Computed values

r2SCAN gives Sr4GeSi3 (space group Pmm2) a real dielectric function ε1(633 nm) of 13 and an imaginary dielectric function ε2(633 nm) of 7.4.
r2SCAN gives Mg5AuGa4 (space group P4/mmm) a real dielectric function ε1(633 nm) of -26 and an imaginary dielectric function ε2(633 nm) of 6.0.